Computed values

According to r2SCANh, NH4CdCl3-type strontium hafnium selenide has a calculated least direct gap of 1.09 eV, a calculated band gap with spin-orbit coupling of 1.03 eV, a density of 6.45 g/cm³ and an energy above competing phases of 16 meV/atom.
At the r2SCAN+U+rVV10 level, Sn2Zn2O5 [Cmcm] (no spin) shows a calculated least direct gap of 1.20 eV.
According to hybrid DFT (HSE06), FeAg2O4 [Fddd] has a calculated least direct gap of 0.83 eV.
According to r2SCAN+U, Li4Pb3Ni3Nb2O16 [P1] has a calculated least direct gap of 1.65 eV.